Calculated properties

the reaction IrO(acac)* → Ir(acac)* + O* on Ir(100), acac: acetylacetonate by harmonic transition-state theory on optB88-vdW//rev-vdW-DF2 (remark: the same calculation in rev-vdW-DF2 missed its lab check on barriers) -> decadic logarithm of the forward rate coefficient in s⁻¹ at 200 °C 6.1, decadic logarithm of the forward rate coefficient in s⁻¹ at 300 °C 7.4, decadic logarithm of the forward rate coefficient in s⁻¹ at 400 °C 8.3, base-10 logarithm of the per-site reverse rate constant in s⁻¹ at 300 °C and unit coverages 4.7
the reaction Al(CH2CHCH2)(N(CH3)2)2* → Al(CH2CHCH2)(N(CH3)2)* + N(CH3)2* on Al-terminated Ni2Al3(10-11) by harmonic transition-state theory on rev-vdW-DF2 (remark: this method missed its lab check on barriers) -> decadic logarithm of the forward rate coefficient in s⁻¹ at 200 °C 6.3, decadic logarithm of the forward rate coefficient in s⁻¹ at 300 °C 7.5, decadic logarithm of the forward rate coefficient in s⁻¹ at 400 °C 8.3, base-10 logarithm of the per-site reverse rate constant in s⁻¹ at 300 °C and unit coverages 1.3, log10 γ at 300 °C, γ = reaction probability per gas-surface collision 0.0
surface reaction PFO_ads → PF_ads + O_ads on single-crystal Co(0001) by harmonic transition-state theory on r2SCAN+rVV10//rev-vdW-DF2 (remark: the same calculation in rev-vdW-DF2 missed its lab check on barriers) -> decadic logarithm of the forward rate coefficient in s⁻¹ at 200 °C 4.5, decadic logarithm of the forward rate coefficient in s⁻¹ at 300 °C 5.9, decadic logarithm of the forward rate coefficient in s⁻¹ at 400 °C 6.9, base-10 logarithm of the per-site reverse rate constant in s⁻¹ at 300 °C and unit coverages 5.7
step in which adsorbed cyclo[CH(SiI2)CHCHCHCH] gives up I to the Si/Ti-terminated TiSi2(131) surface of the C54 phase (axes a < b < c), leaving cyclo[CH(SiI)CHCHCHCH]* by harmonic transition-state theory on optB88-vdW//rev-vdW-DF2 (remark: the same calculation in rev-vdW-DF2 missed its lab check on barriers) -> decadic logarithm of the forward rate coefficient in s⁻¹ at 200 °C 9.5, decadic logarithm of the forward rate coefficient in s⁻¹ at 300 °C 9.9, decadic logarithm of the forward rate coefficient in s⁻¹ at 400 °C 10.3, base-10 logarithm of the per-site reverse rate constant in s⁻¹ at 300 °C and unit coverages 4.4